With RS-DDH, we obtain for a S dopant on a P site in HgK2Rb2P2 (space group R-3m) (1 out of 8) a computed largest energy gap near the Fermi level of 0.956 eV and a largest on-site spin moment of 0.019 Bohr magnetons.
With HSE06, we obtain for LaGe2TaO8 (space group I-4) a computed largest energy gap near the Fermi level of 4.801 eV and a computed gap between the highest occupied and lowest unoccupied levels of 4.801 eV.
Calculations on a neutral native O interstitial in LuYLa4O9 (space group Cm) (cell size N_atoms = 30) with HSE06 yield a computed largest energy gap near the Fermi level of 5.174 eV and a computed gap between the highest occupied and lowest unoccupied levels of 5.174 eV.
With SOGGA11, we obtain for a neutral Mn monovacancy in Mn2CrSbO6 (space group P21/c) (cell size N_atoms = 40) (remark: not the ground state) a computed largest energy gap near the Fermi level of 0.345 eV and a computed gap between the highest occupied and lowest unoccupied levels of 0.098 eV.
With DD-r2SCANH+SOC, we obtain for AlSeAt (space group C2/m) a computed largest energy gap near the Fermi level of 2.304 eV and a computed gap between the highest occupied and lowest unoccupied levels of 2.304 eV.
With HSE06, we obtain for NaZnSeH (space group R-3m) a computed largest energy gap near the Fermi level of 3.300 eV and a computed gap between the highest occupied and lowest unoccupied levels of 3.300 eV.
Calculations on a Rb dopant on a Ba site (12-fold site) in Ta2SrBa3O9 (space group P-3m1) (x_Rb = 16.7%) with r2SCAN yield a computed largest energy gap near the Fermi level of 3.816 eV and a computed gap between the highest occupied and lowest unoccupied levels of 0.000 eV.
With HSE06+D3(BJ), we obtain for a neutral Sb monovacancy (site 1 of 2) in MgSb4Te7 (space group P-3m1) (cell size N_atoms = 48) a computed largest energy gap near the Fermi level of 0.500 eV and a computed gap between the highest occupied and lowest unoccupied levels of 0.000 eV.
Calculations on MnTl2GeCl6 (space group R-3) with r2SCAN+rVV10 (remark: not the ground state) yield a computed largest energy gap near the Fermi level of 2.227 eV and a computed gap between the highest occupied and lowest unoccupied levels of 2.227 eV.
With HSE06, we obtain for B substituting for Si in Cu2ZnSiS4 (space group Pmn21) (1 in 4) a computed largest energy gap near the Fermi level of 2.655 eV and a computed gap between the highest occupied and lowest unoccupied levels of 0.000 eV. As measured, undoped Cu2ZnSiS4 (orthorhombic, wurtzite-derived, Pmn21) has a band gap of 3.04 eV.
Calculations on C substituting for N (next to 4 In and 2 Sc) in Sc3In2AlN6 (space group P2/m) (8.33% C) with HSE06 yield a computed largest energy gap near the Fermi level of 0.722 eV, a computed gap between the highest occupied and lowest unoccupied levels of 0.000 eV, a M_tot per cell of 1 Bohr magnetons and a largest on-site spin moment of 0.483 Bohr magnetons.
Calculations on a neutral Se vacancy (5-fold site) in Hf2Se3 (space group P21/m) (30-atom cell) with PBE0 (remark: doubtful) yield a computed largest energy gap near the Fermi level of 0.875 eV and a computed gap between the highest occupied and lowest unoccupied levels of 0.875 eV.